Calculated properties

Task: estimate the r²SCAN result for the Ta-Cu-Al compound TaCuAl (space group Amm2, #38).
Answer: lattice parameter a 8.029 Å, unit-cell parameter b 5.033 Å, length of lattice vector c 8.524 Å, density 10.47 g/cm3, average nearest-neighbor distance ⟨d_NN⟩ 2.554 Å and minimum distance from Ta to its nearest neighbors 2.847 Å

Task: estimate the rev-vdW-DF2 result for the magnesium tin oxide MgSnO₂ (space group P4mm, #99).
Answer: lattice parameter a 3.890 Å, length of lattice vector c 12.55 Å, density 4.592 g/cm3 and average nearest-neighbor distance ⟨d_NN⟩ 2.063 Å